DFT results

Mg2Bi2O7 (C2/m) by DFT (PBEsol) => energy of formation -1.45 eV/atom
In5NAs4 (I-4m2) by DFT (PBEsol) => volume 25.1 Å³/atom